Computed values

r²SCAN with half a core hole gives a random O atom in glassy Ga2O3 (non-defective) (remark: such values missed their lab check; a learned potential made the glass) an onset of the O K-edge absorption (where the cross-section reaches 0.25 Mb, with 1 eV broadening, calibrated to ZnO's measured peak, mean over 64 sites) of 532.93 eV, an onset of the O K-edge absorption (where the cross-section reaches 0.25 Mb, with 1 eV broadening, calibrated to ZnO's measured peak, lowest of 64 sites) of 531.88 eV, an onset of the O K-edge absorption (where the cross-section reaches 0.25 Mb, with 1 eV broadening, calibrated to ZnO's measured peak, highest of 64 sites) of 533.96 eV, a scatter (1σ) of the onset of the O K-edge absorption (over 64 sites) of 0.41 eV, an onset of the O K-edge absorption (where the cross-section reaches 0.25 Mb, with 1 eV broadening, calibrated to ZnO's measured peak, mean over the 3 sites where it's bonded to 2 Ga) of 532.06 eV and an onset of the O K-edge absorption (where the cross-section reaches 0.25 Mb, with 1 eV broadening, calibrated to ZnO's measured peak, mean over the 56 sites where it's bonded to 3 Ga) of 532.98 eV. r²SCAN ΔSCF on r²SCAN+rVV10 geometries predicts that an O atom (bonded to C; one of 3 alike) of intact adsorbed Cr(CO)6 on clean Ru(0001) (surface concentration Γ = 0.99 nm⁻²) (remark: not checked against measurements; at best metastable, as a reacted form is lower) has an initial-state part of the O 1s shift (relative to O bonded to C in gaseous Cr(CO)6, after adding the adsorbate-free surface's work function) of 0.12 eV. rev-vdW-DF2 predicts that the reaction Hf(cyclo[CCHCHCHCH])CpCl2* → HfCpCl2* + cyclo[CCHCHCHCH]* on Si-terminated HfSi(210) (axes b < c < a) (remark: this method missed its lab check; an adsorbate's ring lies on the surface, and has nearly left its metal; no saddle was found on the path) has an energy of the proposed path's top above the adsorbed reactant of 0.62 eV. TASK on r²SCAN geometries gives ZnO:Bi (P63mc, [Bi] = 2.6×10²¹ cm⁻³, 6.25% of Zn sites) (neutral dopants on a regular lattice, r2SCAN cell of the dopant-free crystal, SOC off) (remark: the same calculation in HSE06 missed its lab check) a theoretical change in the band gap on doping (between the host-like band edges) of 0.434 eV.